We ran r2SCAN with HSE06 band edges on PdSn on top of Ge(111) (remark: this method failed its lab check) and found that its n-type Schottky barrier height is 0.69 eV and its p-type Schottky barrier height is -0.04 eV.
We ran r2SCAN+rVV10 with HSE06 band edges on the Pm-3m HfRu(100)/P-31m SrSb$_{2}$O$_{6}$(10-12) interface (remark: this method failed a lab check: a barrier's change between two metals on one substrate) and found that its n-type Schottky barrier height is 0.18 eV and its p-type Schottky barrier height is 4.67 eV.